- Mg4ZnGa3 [P4/mmm, #123]: r2SCAN meta-GGA R(450 nm) 66 %, R(550 nm) 83 %, R(633 nm) 93 %, R(650 nm) 94 %
- BaAu4Zn2 [I4/mmm, #139]: r2SCAN meta-GGA R(450 nm) 62 %, R(550 nm) 63 %, R(633 nm) 59 %, R(650 nm) 58 %
- Ca2Mg3Zn4 [Cmce, #64]: r2SCAN meta-GGA R(450 nm) 65 %, R(550 nm) 75 %, R(633 nm) 76 %, R(650 nm) 76 %
- Ba2Au3Sb [Fmmm, #69]: r2SCAN meta-GGA R(450 nm) 40 %, R(550 nm) 40 %, R(633 nm) 50 %, R(650 nm) 51 %
- Zn4Ga4Al3 [P-1, #2]: r2SCAN meta-GGA R(450 nm) 85 %, R(550 nm) 84 %, R(633 nm) 81 %, R(650 nm) 81 %
- YTi2Ge2 [I4/mmm]: r2SCAN meta-GGA R(450 nm) 45 %, R(550 nm) 49 %, R(633 nm) 48 %, R(650 nm) 48 %
- Ti3Zn2Al4 [C2/m, #12]: r2SCAN meta-GGA R(450 nm) 40 %, R(550 nm) 43 %, R(633 nm) 44 %, R(650 nm) 45 %
- SrFeB [P4/nmm, #129]: r²SCAN+rVV10 R(450 nm) 30 %, R(550 nm) 33 %, R(633 nm) 36 %, R(650 nm) 36 %
- CaRh2Ga2 [P4/mbm, #127]: r2SCAN meta-GGA R(450 nm) 41 %, R(550 nm) 53 %, R(633 nm) 51 %, R(650 nm) 51 %
- Mg8AuAl2 [Immm, #71]: r2SCAN meta-GGA R(450 nm) 81 %, R(550 nm) 79 %, R(633 nm) 77 %, R(650 nm) 76 %
- Ta2Nb5Ga [I4/mmm, #139]: r2SCAN meta-GGA R(450 nm) 51 %, R(550 nm) 60 %, R(633 nm) 68 %, R(650 nm) 68 %
- CsCl-type ThBi: r²SCAN+rVV10 R(450 nm) 59 %, R(550 nm) 53 %, R(633 nm) 49 %, R(650 nm) 48 %
- La4YBi5 [I4/m, #87]: r²SCAN+rVV10 R(450 nm) 40 %, R(550 nm) 39 %, R(633 nm) 38 %, R(650 nm) 38 %
- LaPd8Cu4 [I4/mmm]: r2SCAN meta-GGA R(450 nm) 53 %, R(550 nm) 54 %, R(633 nm) 57 %, R(650 nm) 57 %
- Ba3Pd2Sn4 [C2/m, #12]: r2SCAN meta-GGA R(450 nm) 37 %, R(550 nm) 40 %, R(633 nm) 47 %, R(650 nm) 47 %
- La3Ni3Sn [P63/m, #176]: r2SCAN meta-GGA R(450 nm) 54 %, R(550 nm) 60 %, R(633 nm) 61 %, R(650 nm) 60 %
- Ni2AuIn [I-4m2]: r2SCAN meta-GGA R(450 nm) 46 %, R(550 nm) 50 %, R(633 nm) 57 %, R(650 nm) 58 %
- Zr2Pd5Pt [Pbam, #55]: r2SCAN meta-GGA R(450 nm) 68 %, R(550 nm) 63 %, R(633 nm) 61 %, R(650 nm) 60 %
- GdPd [Cmcm, #63]: r2SCAN meta-GGA R(450 nm) 42 %, R(550 nm) 51 %, R(633 nm) 50 %, R(650 nm) 50 %
- HfIr [P21/m]: r2SCAN meta-GGA R(450 nm) 45 %, R(550 nm) 49 %, R(633 nm) 53 %, R(650 nm) 54 %
- Hf2InP [R-3m, #166]: r2SCAN meta-GGA R(450 nm) 54 %, R(550 nm) 55 %, R(633 nm) 53 %, R(650 nm) 54 %
- BaAl3Ge [I4mm]: r2SCAN meta-GGA R(450 nm) 59 %, R(550 nm) 57 %, R(633 nm) 57 %, R(650 nm) 57 %
- Zr3Ir2PtZn3 [P-62m]: r2SCAN meta-GGA R(450 nm) 51 %, R(550 nm) 54 %, R(633 nm) 46 %, R(650 nm) 47 %
- Ba2Ti2O5 [Pmmm]: r²SCAN+U R(450 nm) 16 %, R(550 nm) 15 %, R(633 nm) 12 %, R(650 nm) 12 %